Simulation summary

wurtzite carborundum, (10-10) face, H-terminated 16.1 Å slab by PBE => ionization potential (IP) 4.93 eV
VTiO4 (I-4m2), (100) face, 5.6 Å thick layer by PBEsol => average distance from each atom to its closest neighbor 1.837 Å, slab thickness between the outermost nuclei 4.565 Å, smallest interatomic separation 1.738 Å
PbCs2GeBr6 (I4/m) by PET-OMAD-S (machine-learned potential) (remark: doubtful: the cell and its end members may not have kept one structure) => mixing energy relative to CsPbBr3 and CsGeBr3 in the I4/mcm structure 5.588 meV per atom
wurtzite AlSb (P63mc), (10-10) surface, 3.8 Å film by HSE06@PBE => computed minimum direct energy gap 2.689 eV [observed: bulk AlSb (F-43m): smallest direct gap 2.15 eV]
PdPtGe2 (Pmn21), (100) face, 3.7 Å thick layer by AM05 (remark: doubtful: it includes the strain energy of another functional's geometry) => surface energy 1.08 J/m^2
NiCoSi4 (P4/mmm), (101) face, 6.2 Å thick layer by PBEsol => work function Φ 5.06 eV
TiNbRu2, (110) film, about 9 Å thick, with Co for the outermost Ru by PBEsol => work function Φ 4.18 eV
AuPt3 (C2/c), (001) face, 6.9 Å thick layer by PBE => surface energy 1.58 J/m^2
Cd2AsBr (R3m), free-standing 2D crystal, 1-layer-thick film by LDA (remark: doubtful: it includes the strain energy of another functional's geometry) => formation energy -0.27 eV/atom
Ni2SrGe2 (I4/mmm), (101) face, 7.7 Å thick layer by PBE (remark: doubtful: it includes the strain energy of another functional's geometry) => surface energy 0.95 J/m^2
SnIrO4 (Cmmm) by SevenNet-l3i5 (machine-learned potential) (remark: without LO-TO splitting) => top zone-centre optical mode 740 cm⁻¹
Fe4ZrBaP4 (C2/m) by PBE => lattice parameter a 10.66 Å, b 3.847 Å, cell length c 7.785 Å, calculated density 6.411 g cm⁻³, average distance from each atom to its closest neighbor 2.348 Å, ∠(a, c) of the conventional cell 110.9 degrees
ordered Hf0.5Zr0.5SeTe (P2/m), free-standing 2D crystal, 4 layers thick by PBE+D3(BJ) => work function Φ 4.94 eV
NiPdSi2 (Pmm2) by r2SCAN => formation energy -0.39 eV/atom
NiPtTi2Si2 (Pmn21), (100) face, 5.6 Å thick layer by r2SCAN+rVV10 => computed VBM–CBM gap 0.00 eV
zinc orthosilicate phase II, indium on the silicon site, on 1 of 4 sublattice sites by PW91 => net μ_spin per cell 1 Bohr magnetons, largest local magnetic moment (spin contribution) 0.164 Bohr magnetons
NaGaF4 (Cmcm) by PBEsol (remark: doubtful) => hole conductivity effective mass (directional harmonic mean) 3.037 m_0
Al2InBP4 (P3m1), (11-20) face, 7.5 Å thick layer by r2SCAN => average distance from each atom to its closest neighbor 2.205 Å, slab thickness between the outermost nuclei 6.761 Å, smallest interatomic separation 1.892 Å
As (arsenic) (Cmce), free-standing 2D crystal, 3 layers thick by PBE+D3(BJ) => work function Φ 4.16 eV [observed: As (R-3m): work function 3.75 eV (photoelectric)]
ordered CdTe0.75S0.25 (P-43m) by PBE (remark: doubtful: it includes the strain energy of another functional's geometry) => mixing energy relative to CdTe and CdS in the F-43m structure 26.84 meV per atom
TeSe3 (Im-3m) by r2SCAN => electronic density of states near the Fermi level (within about 0.4 eV) 0.539 states/eV per atom
Au2Nb3 (I4/mmm) by PET-MAD-S 1.6 (machine-learned potential) => formation energy -0.18 eV/atom
ordered MoSe0.5S1.5, free-standing 2D crystal by rSCAN => ionization potential (IP) 5.97 eV
cuprite red copper oxide, (111) face, 9.8 Å thick layer by vdW-DF2 => E_vac − E_CBM 4.79 eV [observed: Cu2O (cuprite, Pn-3m): electron affinity 3.1 eV (300 K, approximate)]